Calculated properties

We ran HSE06 on an iron interstitial defect (Feᵢ) in carbon (C) (Fd3̄m, cubic) (using elemental reference phases for the atomic chemical potentials) (remark: a lower state may be missing; a hybrid suits this metal reservoir poorly; not checked against measurements) and found that its formation energy with Fermi level in mid gap is 15.24 eV, its most stable charge with Fermi level in mid gap is 0.00 e, its formation energy with Fermi level at valence band top (charge +2) is 13.72 eV, its formation energy with Fermi level at valence band top (charge +1) is 13.74 eV, its formation energy with Fermi level at valence band top (charge 0) is 15.24 eV and its formation energy with Fermi level at valence band top (charge -1) is 18.79 eV.
When a substitutional silicon impurity at the oxygen site (Si_O) in hexagonal lanthana (on the 2d site with 4 La + 3 O neighbours at a mean 2.60 Å, with the pure elements as reservoirs) is calculated with rev-vdW-DF2 with HSE06 band edges (remark: an unsure finite-size correction; not checked against measurements), the formation energy with Fermi level in mid gap is 5.41 eV and the most stable charge with Fermi level in mid gap is 6 e.
When a substitutional iridium impurity at the silicon site (Ir_Si) in sinoite (disilicon dinitride oxide) (using elemental reference phases for the atomic chemical potentials) is calculated with r2SCAN with HSE06 band edges (remark: not converged with the cell's size; not checked against measurements), the formation energy with Fermi level in mid gap is 8.54 eV and the most stable charge with Fermi level in mid gap is 0.00 e.
We ran rev-vdW-DF2 with HSE06 band edges on interstitial Mo in zinc-blende AlP (F-43m) (with the pure elements as reservoirs) (remark: a lower state may be missing; not checked against measurements) and found that its formation energy with Fermi level in mid gap is 2.86 eV and its most stable charge with Fermi level in mid gap is 0.00 e.
We ran r2SCAN with HSE06 band edges on a substitutional magnesium impurity at the silicon site (Mg_Si) in 4H-silicon carbide (P6₃mc, hexagonal) (site 2a, first shell 4 × C at 1.88 Å on average, μ_i = μ_i(elemental)) (remark: a lower state may be missing; not checked against measurements) and found that its formation energy with Fermi level in mid gap is 3.66 eV and its most stable charge with Fermi level in mid gap is -2 e.
We ran r2SCAN with HSE06 band edges on a substitutional tin impurity at the yttrium site (Sn_Y) in cubic yttria (Ia3̄, cubic) (site 8a, first shell 6 × O at 2.28 Å on average, μ_i = μ_i(elemental)) (remark: not checked against measurements) and found that its formation energy with Fermi level in mid gap is 5.34 eV and its most stable charge with Fermi level in mid gap is 1 e.
When Ti on Mo's site in 2H-MoTe2 (P63/mmc) (with the pure elements as reservoirs) is calculated with r2SCAN+rVV10 with HSE06 band edges (remark: not checked against measurements), the formation energy with Fermi level in mid gap is -0.84 eV and the most stable charge with Fermi level in mid gap is -1 e.
We ran rev-vdW-DF2 with HSE06 band edges on a substitutional tellurium impurity at the phosphorus site (Te_P) in ZB indium(III) phosphide (using elemental reference phases for the atomic chemical potentials) (remark: not checked against measurements) and found that its formation energy with Fermi level in mid gap is 0.13 eV and its most stable charge with Fermi level in mid gap is 1 e.